Within PBEsol on HSE06 geometries, Cd on Ga's site next to Mg on Ga's site in zinc-blende GaP (F-43m) (charge -1, spin 1/2, about Cs symmetry) is found to have a sum of Cd atomic spin populations of 0.04 electrons, a sum of Ga atomic spin populations of 0.09 electrons, a sum of Mg atomic spin populations of 0.02 electrons and a sum of P atomic spin populations of 0.85 electrons.

A pair made of magnesium incorporated on the gallium sublattice and cadmium incorporated on the gallium sublattice (Mg_{Ga}–Cd_{Ga}) in GaN (gallium mononitride) (charge state 0, S = 1, approximately Cs symmetry) was studied in r²SCAN on HSE06 geometries, where its sum of Cd atomic spin populations equals 0.07 electrons, its sum of Ga atomic spin populations equals -0.05 electrons, its sum of Mg atomic spin populations equals 0.00 electrons and its sum of N atomic spin populations equals 1.98 electrons.